First-principles data

The (11-20) surface of SrCa7Ta12O38 (R3) was studied in r2SCAN, where its surface energy equals 1.0 J/m².
Mg$_{2}$Cd$_{2}$Te$_{3}$Se (Cm, monoclinic) was studied in r2SCAN+rVV10, where its net moment equals 0.0 μB per atom.
Within r2SCAN+rVV10, the (110) surface of AgCdGaTe3 (C2221) is found to have an ionization potential of 5.2 eV.
Lu$_{5}$Si$_{4}$ (P4$_{1}$2$_{1}$2, tetragonal) was studied in r2SCAN, where its elongation of the equilibrium shape equals 1, its flatness of the equilibrium shape equals 1.04, its share of the equilibrium shape on its main form of face equals 22 %, its mean surface energy of the equilibrium shape equals 1.398 J/m², its formation energy of a 5 nm particle equals -0.562 eV per atom and its sphericity of the equilibrium shape equals 0.97.
Within r2SCAN, ZrNbP (Pnma, orthorhombic) is found to have a net moment of 0.0 μB per atom.
BaCe2O4 (Pnma) was studied in r2SCAN (remark: the magnetic order is undecided), where its largest atomic moment equals 0.92 μB, its magnetisation equals 0.19 T, its size of the spin polarisation at Fermi level equals 92 % and its lead of parallel spins over the best other order equals 0.0 meV per magnetic atom.
LiNi$_{3}$Ga (Pnma, orthorhombic) was studied in r2SCAN (remark: 30% if the elements aren't told apart), where its share of the equilibrium shape on its main form of face equals 19 %.
Within r2SCAN, a (411) slab of Zr$_{5}$Hg$_{3}$ (I4/mcm, tetragonal) is found to have a surface energy of 1.6 J/m².
Within r2SCAN, La$_{5}$Te$_{4}$I (R$\bar{3}$m, rhombohedral) is found to have a volume of 34 Å³ per atom.
Within LDA, TiGe (Pnma, orthorhombic) is found to have a net moment of 0.0 μB per atom.
Within r2SCAN, the (132) surface of Sc6Ni5Ru (Cmmm) (no spin) is found to have a surface energy of 1.5 J/m².
RbFe2As2 (I4/mmm) was studied in r2SCAN, where its net moment equals 0.0 μB per atom.
Ti$_{5}$AlPb$_{2}$ (I4/mcm, tetragonal) was studied in r2SCAN, where its volume equals 19 Å³ per atom.
kutnahorite (CaMn(CO$_{3}$)$_{2}$) was studied in HSE06, where its calculated least direct gap equals 5.47 eV.
Within r2SCAN+U, Ni$_{2}$NbBO$_{6}$ (Pnma, orthorhombic) is found to have a density of 5.38 g/cm³ and an energy above competing phases of -14 meV/atom.
Ca$_{7}$Zr$_{8}$Sb(BO$_{3}$)$_{16}$ (P$\bar{1}$, triclinic) was studied in PBE0 (remark: the magnetic order is undecided), where its largest atomic moment equals 0.24 μB and its magnetisation equals 0.01 T.
Within r2SCAN, Sr2La2O5 (R-3m) is found to have a static permittivity of 23.
Li on Al's site in ZnAlPS (R3m) was studied in r2SCAN, against HSE06's band edges, where its defect's donor level, below the conduction-band bottom equals 2.70 eV and its defect's deepest level, from the nearer band edge equals 1.46 eV.
Within DD-r2SCANH with spin-orbit coupling, BaZrN2 (P4/nmm) is found to have an excess of the least direct gap over the band gap by DD-r2SCANH of 0.00 eV.
Sr$_{3}$Ga$_{2}$O$_{6}$ (P2$_{1}$, monoclinic) was studied in HSE06, where its calculated least direct gap equals 4.14 eV and its calculated band gap with spin-orbit coupling equals 4.12 eV.
Within r2SCAN, Ta5Ga3 (I4/mcm) is found to have a volume of 17 Å³ per atom.
Within r2SCAN, a (010) slab of AgSn$_{2}$As$_{3}$ (Cc, monoclinic) is found to have a surface energy of 0.5 J/m².
Within HSE06, weberite-type Na$_{2}$ZnGaF$_{7}$ is found to have a calculated band gap of 6.4 eV.
Within r2SCAN, a (010) slab of orthorhombic zirconium molybdate is found to have a surface energy of 0.6 J/m².
Be$_{2}$TeSe (I$\bar{4}$2d, tetragonal) was studied in r2SCAN+rVV10, where its static permittivity that screens a point charge equals 8.0.
Within the study of a defect (r2SCAN, against HSE06's band edges), a Ni$_{\mathrm{i}}$ center in Al$_{5}$C$_{3}$N (P6$_{3}$/mmc, hexagonal) is found to have a defect's formation energy in mid-gap, under the growth that favours it of 3.19 eV and an interstitial's formation energy in mid-gap, from its element of 2.17 eV.
InGaTe$_{3}$ (Cc, monoclinic) was studied in r2SCAN with spin-orbit coupling, where its spin splitting at the conduction edge in r2SCAN equals 22 meV and its valley splitting of the valence edge in r2SCAN equals 0.000 meV.
Ca2Pt6Ge (C2/m) was studied in r2SCAN, where its resistivity times mean free path equals 21.3 10⁻¹⁶ Ω m², its resistivity times mean free path, along the best axis equals 16.4 10⁻¹⁶ Ω m², its resistivity times mean free path, along the worst axis equals 33.0 10⁻¹⁶ Ω m² and its spin polarisation of the current, negative for the minority spin equals 0.00 %.
Within r2SCAN, a dilute Cd impurity in Co$_{7}$Ni (Fm$\bar{3}$m, cubic) is found to have a heat of solution of Cd of 1.58 eV, a heat of solution of Cd at saturation of 1.58 eV and a change of volume by one atom of Cd of 8.1 Å³.
indium(I) selenide (In$_{2}$Se) (P$\bar{3}$m1, trigonal) was studied in r2SCAN+rVV10, where its net moment equals 0.0 μB per atom.
CdSnBr4 (C2/m) was studied in r2SCAN+rVV10, where its net moment equals 0.0 μB per atom.
Within r2SCAN, YZrNi$_{2}$ (P2$_{1}$/m, monoclinic) is found to have an energy of formation of -0.4 eV per atom.